Calculations on a surface N atom (bonded to 5 Ti, and to Ru of the adsorbate; 0.1 Å below the adsorbate-free surface's top heavy atom) beside intact adsorbed RuO4 on clean TiN(100) slab (at a coverage of 0.86/nm²) with r2SCAN+rVV10 (remark: partly dissociated, with a bond stretched by over 18%) yield a length of the shortest nitrogen–titanium bond of 1.98 Å, a length of the longest nitrogen–titanium bond of 2.21 Å and a distance from surface N to the bonded Ru atom of the adsorbate of 1.98 Å.